DFT results

* InP (space group F-43m), ordered alloy with As on 1 of 8 P sites, neutral In8P7As cell of symmetry F-43m, in tension along [111], other stresses relaxed: r2SCAN transverse strain ε_[1-10] under an applied tensile strain of 15% -2.0 %, transverse strain ε_[1-10] under an applied tensile strain of 16.4% -2.0 %, transverse strain ε_[1-10] under an applied tensile strain of 17.5% -2.0 %, transverse strain ε_[1-10] under an applied tensile strain of 18.8% -1.9 %, transverse strain ε_[1-10] under an applied tensile strain of 20% -1.8 %
* amorphous In-Ga mixed oxide with a molar In-to-Ga ratio of 3:1, In atom (bonded to 5 O and 1 H; to 5 O without the defect; 1.96 Å from the defect) at an O vacancy holding two H (charge +2; as one H on metal and a hydroxyl; the missing O was bonded to 3 In and 1 Ga; nearest metals Ga at 2.0 Å, In at 2.1 Å, In at 2.2 Å, In at 2.4 Å and In at 3.6 Å): r2SCAN (remark: such values missed their lab check, which had only other elements; a learned potential made the glass; the sign means little, as η is near 1) ¹¹⁵In nuclear quadrupole coupling constant (C_Q) -245 MHz, electric field gradient asymmetry parameter 0.95